DFT results

Formula; Space group; System; Method; Remark; Result
ordered Ti3Te0.5Se0.5; Pm-3; -; HSE06; -; "mean density of states in a window of roughly ±0.4 eV centred on EF 1.024 states/eV per atom; Γ-point frequency of the computational cell's topmost phonon branch 343.2 cm-1; E_mix (ref. Ti3Te and Ti3Se, both Pm-3n) 13.52 meV per atom"
AuGa7La2; P-4m2; Cu_{Au}, on 1 of 4 sublattice sites; r2SCAN; -; substitution energy 0.56 eV
ordered Mg0.75Cd0.25Te; P-4m2; Se_{Te} (next to 2 Cd and 2 Mg), on 1 of 16 sublattice sites; SCAN+rVV10; doubtful: it includes the strain energy of another functional's geometry; substitution energy -0.60 eV
Bi3PS3; P21/m; Cl_{S} (site 2 of 3), on 1 of 12 sublattice sites; HSE06; -; "computed largest energy gap near the Fermi level 0.879 eV; computed highest occupied to lowest unoccupied eigenvalue gap 0.000 eV"
AgHfNb; -; (100)-oriented film, thickness of about 8 Å, with substitution of the outermost Ag by Au; vdW-DF-cx; -; work function 3.36 eV
Al3As6BIn2; Cm; Al_{In}[0] (site 2 of 2), 36-atom simulation cell; r2SCAN; -; "average displacement of first-nearest-neighbor atoms away from the defect site -0.132 Å; maximum host-atom displacement Δr_max 0.155 Å"
AgLaSeTe; P21/c; Se_{Te}[0], 32-atom supercell, referenced to the pure elements; optB88-vdW; doubtful: it includes the strain energy of another functional's geometry; defect formation enthalpy ΔHf -0.44 eV
Ta5Nb5C2N3; P3m1; -; SG4; -; mean density of states in a window of roughly ±0.4 eV centred on EF 0.380 states/eV per atom
Sr4Cu4Si7Ge; Cm; -; GAM; -; mean density of states in a window of roughly ±0.4 eV centred on EF 0.360 states/eV per atom
Au3CsSe2; C2/m; -; r2SCAN; -; bulk modulus B 13 GPa
Ru7Ta6(10-11) surface; R-3m; film thickness 13.1 Å; r2SCAN; -; mean density of states in a window of roughly ±0.2 eV centred on EF 0.889 states/eV per atom
Ba3NiO4; R-3c; Cd_{Ni}, on 1 of 4 sublattice sites; PBEsol; -; "net spin magnetic moment per cell 6 μB; maximum site-projected spin moment 1.235 μB"